Computed values

Cu2MgSiSe4 in I-4 / r2SCAN / shear elastic modulus: 26 GPa / Young's modulus E: 69 GPa
intermetallic Co3Cu5 in Pmmm / r2SCAN (remark: the magnetic order is undecided) / maximum local moment m_max: 1.97 Bohr magnetons / magnetization: 0.00 T / abs((N_↑ − N_↓)/(N_↑ + N_↓)) at E_F: 0.00 % / energy of the lowest non-ferromagnetic order relative to the ferromagnetic state: -3 meV per magnetic atom
tricobalt nitride in P6322 / r2SCAN / V/N: 10 Å3/atom
intermetallic NiPd2Zn(114) surface in I4/mmm / r2SCAN / E_vac − E_F: 4.5 eV